Simulation summary

- ordered InAs₀.₈₇₅Sb₀.₁₂₅ in I4̄2m, No. 121, Cd atom occupying an In lattice site (next to 3 As and 1 Sb), sublattice concentration 1/16: r2SCAN unit-cell parameter a 6.142 Å, cell parameter along the c axis 24.78 Å, doped-site bond distance d_avg, averaged over the 4 nearest neighbours 2.679 Å, ΔV_atom/V_atom -0.254 %
- Fe₈Ga intermetallic in Immm, No. 71: PBEsol unit-cell parameter a 2.806 Å, b lattice parameter 8.417 Å, cell parameter along the c axis 8.420 Å, theoretical density 8.626 g/cm³, mean NN distance 2.397 Å, average nearest-neighbor distance around Ga (CN = 8) 2.471 Å
- rubidium thallium indium iodide (RbTlIn₂I₄) in P2/m, No. 10: HSE06 unit-cell parameter a 8.771 Å, b lattice parameter 5.067 Å, cell parameter along the c axis 8.777 Å
- Sr3TiAl2O9 in P-3m1: r2SCAN unit-cell parameter a 5.420 Å, cell parameter along the c axis 6.645 Å